Computed values

| Formula | Space group | Method | Remark | Result |
|---|---|---|---|---|
| MoNbCN | P21/m | LDA | doubtful: it includes the strain energy of another functional's geometry | heat of formation -0.65 eV/atom |
| monoclinic La4BiAsSb2 | #10 | HSE06 | - | wavenumber of the lowest-lying optical phonon at the Brillouin zone centre (negative if imaginary) 59.92 cm^-1 |